Compound & Case & Method & Remark & Result \\
\hline
clean Si(001)-2×1 with a lateral cell of four dimers & neutral Bi atom on Si's site, 1.18 nm² cell & rev-vdW-DF2//r2SCAN+rVV10 & r2SCAN+rVV10 missed its lab check; includes a rearrangement of the surface & E_seg, 9th → 3rd layer, under a dimer row (negative if favorable) -0.36 eV; E(layer 4, under a dimer row) − E(layer 9) -0.40 eV \\
clean Si(001)-2×1 terminated by a monolayer of Sb & neutral Te atom on Si's site, 2.36 nm² cell & RPBE//r2SCAN+rVV10 & r2SCAN+rVV10 missed its lab check; includes a rearrangement of the surface & E_seg, 9th → 3rd layer, under a dimer row (negative if favorable) -0.28 eV; E(layer 4, between dimer rows) − E(layer 9) -0.12 eV \\